Computed values

Within r2SCAN+D3(BJ), WSeTe (P-6m2) (-0.75% biaxial strain in the (0001) plane) is found to have a hole effective mass m_h* harmonically averaged over directions of 0.640 mₑ, a strain energy of 1.532 meV/atom and an avg. in-plane stress (+ = tension) of -1.495 GPa.
LuAlTa2O8 (P2) was studied in r²SCAN, where its hole effective mass m_h* harmonically averaged over directions equals 1.905 mₑ.
Within r²SCAN, SnSiO4 (P-421m) (at the lattice parameters of SnGeO4) is found to have a hole effective mass m_h* harmonically averaged over directions of 1.674 mₑ, a Hill shear modulus of 99.08 GPa, a VRH Young's modulus of 243.7 GPa, a C11 of 217.2 GPa and a C12 of 62.71 GPa.
Within LDA, Pb4Mg4S7Se (Cm) is found to have a hole effective mass m_h* harmonically averaged over directions of 0.331 mₑ.